{"compound": "wurtzite AlN", "space_group": "P63mc", "system": "C on N's site next to Ti on Al's site, charge -1, spin 1/2, about Cs symmetry, nucleus: Al with 1 C at 1.89 Å and 3 N at 1.90 to 1.91 Å, 3.14 Å from the atom with the most spin, mean of 2 alike", "method": "DD-PBE0 on HSE06 geometries", "quadrupole coupling constant C_Q(²⁷Al) [MHz]": -7.76, "Voronoi spin population of the atom [electrons]": 0.003}
{"compound": "alpha-Al2O3", "space_group": "R-3c", "system": "Zr on Al's site next to interstitial H, charge +1, spin 1/2, about C1 symmetry, nucleus: Al with 6 O at 1.88 to 1.94 Å and 1 H at 1.95 Å, 1.95 Å from the atom with the most spin", "method": "r2SCAN on HSE06 geometries", "remark": "this charge is never the stable one", "quadrupole coupling constant C_Q(²⁷Al) [MHz]": 1.15, "Voronoi spin population of the atom [electrons]": -0.004}